[MS-PBEl] cubic TiAl3(111) surface, 6.8 Å thin film: E_vac − E_F = 4.4 eV
[optPBE-vdW] Ag5In2Sn2(001) surface (space group P-1, No. 2), 11.2 Å thin film: E_vac − E_F = 4.2 eV
[r²SCAN] KAgF3(001) surface (space group Pnma, No. 62), 12.0 Å thin film (remark: doubtful: the cells may differ in a second way, such as a distortion that only some of them made, so their differences needn't come from the stated change): E_vac − E_F = 6.3 eV
[HSE] VAl12(001) surface (space group Im-3, No. 204), 7.5 Å thin film: E_vac − E_F = 4.2 eV
[HSE] YPt2Ga, (10-10) slab, thickness: approx. 11 Å, indexing: ordered cell: E_vac − E_F = 3.6 eV
[r²SCAN] CrPd5Au6(001) surface (space group Immm, No. 71), 6.0 Å thin film (remark: not the ground state): E_vac − E_F = 5.2 eV
[vdW-DF3-opt2] TiIrPt(10-10) surface (space group P63/mmc, No. 194), 11.3 Å thin film: E_vac − E_F = 4.1 eV
[r²SCAN] NaO3(100) surface (space group Imm2, No. 44), 9.3 Å thin film (remark: doubtful: the cells may differ in a second way, such as a distortion that only some of them made, so their differences needn't come from the stated change): E_vac − E_F = 5.4 eV
[HSE] Hf2Zn2Ga(110) surface (space group Cmmm, No. 65), 4.0 Å thin film (remark: doubtful): E_vac − E_F = 4.1 eV
[GGA-PBEsol] Fe3Ir8, (100) slab, approximately 8 Å thick, {510} in cubic notation, with rhodium replacing the outermost iridium: E_vac − E_F = 5.0 eV
[GGA-PBEsol] Zr6N2O(001) surface (space group Pnnm, No. 58), 19.5 Å thin film: E_vac − E_F = 3.1 eV
[rVV10] Pt2Te (space group P63/mmc), (0001) surface, 13.0 Å film: E_vac − E_F = 5.2 eV
[r²SCAN] CoCuSn4(101) surface (space group P4/mmm, No. 123), 7.2 Å thin film (remark: doubtful: the cells may be in different spin or electronic states, so their differences needn't come from the stated change): E_vac − E_F = 4.5 eV
[GGA-PBEsol] In8Se (space group I4/mmm), (100) surface, 11.3 Å film: E_vac − E_F = 3.9 eV
[DFT-LDA] rock-salt CrN(001) surface, 6.1 Å thin film (remark: not the ground state): E_vac − E_F = 4.0 eV
[HSE] MgInBi(110) surface (space group F-43m, No. 216), 9.9 Å thin film (remark: doubtful): E_vac − E_F = 3.9 eV
[HSE] Ti2Au (space group I4/mmm), (001) surface, 11.1 Å film: E_vac − E_F = 4.3 eV
[HSE] Sc2MnC2(010) surface (space group C2/m, No. 12), 9.3 Å thin film (remark: doubtful): E_vac − E_F = 3.8 eV
[r²SCAN] TiNi2CuAl2(010) surface (space group Amm2, No. 38), 8.5 Å thin film: E_vac − E_F = 4.5 eV
[HSE] TiMo2(110) surface (space group I4/mmm, No. 139), 11.0 Å thin film: E_vac − E_F = 4.6 eV
[optB88-vdW] RbCrSe2 (space group R-3m), (11-20) surface, 3.8 Å film: E_vac − E_F = 3.3 eV
[r²SCAN+SOC] Ca2Ag(110) surface (space group Pnma, No. 62), 7.1 Å thin film: E_vac − E_F = 3.0 eV
[r²SCAN] Pd3Cu7 (space group C2/m), (100) surface, 19.3 Å film: E_vac − E_F = 4.4 eV
[WC] MgTiAu4, (010) slab, thickness ≈ 9 Å, indexed as {001} in the underlying tetragonal cell, Cu substituted for the outermost Au: E_vac − E_F = 4.2 eV